First-principles data

Calculations on Co₆RhPt intermetallic (P6̄m2) with DFT (r2SCAN) yield a reflectivity at 450 nm of 70 %, a reflectivity at 550 nm of 70 %, a reflectivity at 633 nm of 70 % and a reflectivity at 650 nm of 69 %.

Calculations on Y₂AgAu₂ intermetallic (P4/mbm) with DFT (r2SCAN) yield a stiffness coefficient c11 of 112 GPa, a stiffness coefficient c12 of 80.5 GPa, a stiffness coefficient c13 of 73.7 GPa, a stiffness coefficient c33 of 113 GPa, a stiffness coefficient c44 of 30.3 GPa and a stiffness coefficient c66 of 31.5 GPa.

Calculations on K₂IrBr₄Cl₂ (C2/m) with r²SCAN+rVV10 yield an EFG tensor eigenvalue Vzz for K of -0.26 ×10²¹ V/m², an EFG asymmetry parameter η at the K site of 0.86, a K NQCC (absolute value) of 0.372 MHz, a highest ν_NQR(K) of 0.208 MHz, an EFG tensor eigenvalue Vzz for Cl of 20.1 ×10²¹ V/m² and an EFG asymmetry parameter η at the Cl site of 0.33.

Calculations on Sc4In (I4/m) with DFT (r2SCAN) yield an unscreened Drude plasma energy of 2.25 eV, a lowest plasmon energy ħω_pl of 12.96 eV, a −Re(ε)/Im(ε) at a wavelength of 633 nm of 0.20, a solar absorptance αs (opaque) of 44 %, a T_lum (film thickness 10 nm) of 30 % and a hyperbolic bandwidth of 0.00 eV.

With r²SCAN shifted to the HSE06 gap, we obtain for TlAgSeO₄ (I4̄) a lowest photon energy with direct absorption coefficient α_dir ≥ 1 μm⁻¹ of 4.32 eV, a calculated absorption onset relative to the band gap of 0.36 eV, a lowest photon energy with direct absorption coefficient α_dir ≥ 10 μm⁻¹ of 4.33 eV, a direct optical absorption coefficient α at λ = 589 nm of 0.00 per μm and an ideal solar cell efficiency for a 0.5 μm thick absorber with direct absorption only of 0.0 %.

Calculations on barium strontium molybdenum oxide (BaSr₇Mo₈O₂₄) (P2) with r²SCAN+U yield an average Ba Bader charge of 1.56 e, an average Sr Bader charge of 1.64 e, an average Mo Bader charge of 2.33 e and an average O Bader charge of -1.32 e.

Calculations on Zr₂TiNi₃PdAs₄ (Pm) with DFT (r2SCAN) yield an average Zr Bader charge of 1.61 e, an average Ti Bader charge of 1.45 e, an average Ni Bader charge of -0.14 e, an average Pd Bader charge of -0.62 e and an average As Bader charge of -0.91 e.

Calculations on calcium nitride fluoride (I4₁/amd) with DFT (r2SCAN) yield a stiffness coefficient c11 of 179 GPa, a stiffness coefficient c12 of 50.8 GPa, a stiffness coefficient c13 of 42.7 GPa, a stiffness coefficient c33 of 86.0 GPa, a stiffness coefficient c44 of 55.9 GPa and a stiffness coefficient c66 of 64.5 GPa.

With hybrid DFT (HSE06), we obtain for potassium silver antimonide (K₂AgSb) (Cmcm) a calculated minimum vertical gap between the valence and conduction bands of 1.95 eV, a bandgap calculated with spin–orbit coupling (SOC) of 1.67 eV and a calculated minimum direct band gap with spin-orbit coupling of 1.91 eV.

With r²SCAN+U, we obtain for AgCu3F7 (C2/m) a maximum spin moment within an atomic sphere of 0.80 Bohr magnetons.

With DFT (r2SCAN), we obtain for Cu2PdAsSe4 (I-4) a G of 13.3 GPa, an E of 37.5 GPa, a Poisson's coefficient ν of 0.41, a crystallographic density Dx of 5.87 g/cm³, a hydrostatic bulk modulus of 68.5 GPa and a universal anisotropy of 1.1.

Calculations on potassium silver hafnium chloride (KAg₂HfCl₈) (P1̄) with r²SCAN+rVV10 yield an occupied Cl 3p band centre relative to EF of -2.44 eV.

Calculations on boron(III) fluoride (P2₁/c) with r²SCAN+rVV10 yield a hole effective mass at 9° from the a axis of 7.3 mₑ and a mh* (9° from c*) of 21 mₑ.

Calculations on Mg8Zr (I4/mmm) with DFT (r2SCAN) yield a mean atoms-in-molecules (AIM) basin volume for Mg of 17.0 Å³ and a mean atoms-in-molecules (AIM) basin volume for Zr of 64.3 Å³.

With DFT (r2SCAN), we obtain for NaYSi₂O₆ (C2/c) a calculated minimum vertical gap between the valence and conduction bands of 5.69 eV.

Calculations on ScCoAl (Pnma) with DFT (r2SCAN) yield a V/N of 15.6 Å³ per atom.